{"compound": "orthorhombic Sr3Pt3Zn", "space_group": "Cmcm, #63", "method": "r2SCAN, with independent particles", "film's extinction coefficient k at 248 nm": 1.94, "film's refractive index n at 248 nm": 1.46}
{"compound": "K2Li2Te5", "space_group": "Cmcm", "method": "r2SCAN+rVV10 with the gap of HSE06, with independent particles", "film's extinction coefficient k at 248 nm": 0.95, "film's refractive index n at 248 nm": 2.53}
{"compound": "Sr2Zn2GaSi", "space_group": "Fmmm", "method": "r2SCAN, with independent particles", "film's extinction coefficient k at 248 nm": 2.04, "film's refractive index n at 248 nm": 1.46}
{"compound": "orthorhombic CaBi2Ta2O9 (calcium bismuth tantalate)", "space_group": "Cmc2_1, #36", "method": "r2SCAN with the gap of HSE06, with independent particles", "film's extinction coefficient k at 248 nm": 0.13, "film's refractive index n at 248 nm": 2.99}
{"compound": "monoclinic AgCr3O8", "space_group": "C2/m, #12", "method": "r2SCAN+U with the gap of HSE06, with independent particles", "film's extinction coefficient k at 248 nm": 1.37, "film's refractive index n at 248 nm": 2.47}
{"compound": "Sb3Te2", "space_group": "R-3m", "method": "r2SCAN+rVV10, with independent particles", "film's extinction coefficient k at 248 nm": 1.94, "film's refractive index n at 248 nm": 0.89}
{"compound": "monoclinic BaRuO4", "space_group": "P2_1/c, #14", "method": "r2SCAN with the gap of HSE06, with independent particles", "film's extinction coefficient k at 248 nm": 0.88, "film's refractive index n at 248 nm": 2.36}
{"compound": "tetragonal PrCu2Sn2", "space_group": "I4/mmm, #139", "method": "r2SCAN+rVV10, with independent particles", "film's extinction coefficient k at 248 nm": 2.63, "film's refractive index n at 248 nm": 1.81}